First-principles data

Q: What does G0W0 from HSE06 give for NaV2O4 (C2/c)?
A: The minimum spin-conserving direct band gap (HSE06+G0W0) is 2.07 eV, the spin splitting of the conduction band edge (HSE06+G0W0) is 0.43 eV, the Eg (G0W0/HSE06) is 2.05 eV and the splitting between majority- and minority-spin valence band edges in HSE06-based G0W0 is 2.89 eV.

Q: What does G0W0 from HSE06 give for Cu3SiO4 (I-42m)?
A: The minimum spin-conserving direct band gap (HSE06+G0W0) is 1.48 eV, the spin splitting of the conduction band edge (HSE06+G0W0) is 0.00 eV, the Eg (G0W0/HSE06) is 1.44 eV and the splitting between majority- and minority-spin valence band edges in HSE06-based G0W0 is 0.00 eV.

Q: What does G0W0 from HSE06 give for MgV2O4 (I41/a)?
A: The minimum spin-conserving direct band gap (HSE06+G0W0) is 3.39 eV, the spin splitting of the conduction band edge (HSE06+G0W0) is 0.00 eV, the Eg (G0W0/HSE06) is 3.25 eV and the splitting between majority- and minority-spin valence band edges in HSE06-based G0W0 is 0.00 eV.

Q: What does G0W0 from HSE06 give for Ti3VO8 (C222)?
A: The minimum spin-conserving direct band gap (HSE06+G0W0) is 2.94 eV, the spin splitting of the conduction band edge (HSE06+G0W0) is 0.16 eV, the Eg (G0W0/HSE06) is 2.58 eV and the splitting between majority- and minority-spin valence band edges in HSE06-based G0W0 is 1.46 eV.

Task: estimate the G0W0 from HSE06 result for MgFeCr4O8 (F-43m).
Answer: minimum spin-conserving direct band gap (HSE06+G0W0) 3.28 eV, spin splitting of the conduction band edge (HSE06+G0W0) 0.23 eV, Eg (G0W0/HSE06) 3.28 eV and splitting between majority- and minority-spin valence band edges in HSE06-based G0W0 1.76 eV

Q: What does G0W0 from HSE06 give for murdochite-type Ni6MnO8 (Fm-3m)?
A: The minimum spin-conserving direct band gap (HSE06+G0W0) is 4.08 eV, the spin splitting of the conduction band edge (HSE06+G0W0) is 0.70 eV, the Eg (G0W0/HSE06) is 3.96 eV and the splitting between majority- and minority-spin valence band edges in HSE06-based G0W0 is 0.07 eV.

Q: What does G0W0 from HSE06 give for PtVO4 (I41md)?
A: The minimum spin-conserving direct band gap (HSE06+G0W0) is 2.12 eV, the spin splitting of the conduction band edge (HSE06+G0W0) is 0.00 eV, the Eg (G0W0/HSE06) is 1.87 eV and the splitting between majority- and minority-spin valence band edges in HSE06-based G0W0 is 0.00 eV.

Q: What does G0W0 from HSE06 give for MnVO4 (Imma)?
A: The minimum spin-conserving direct band gap (HSE06+G0W0) is 3.17 eV, the spin splitting of the conduction band edge (HSE06+G0W0) is 0.00 eV, the Eg (G0W0/HSE06) is 3.02 eV and the splitting between majority- and minority-spin valence band edges in HSE06-based G0W0 is 0.00 eV.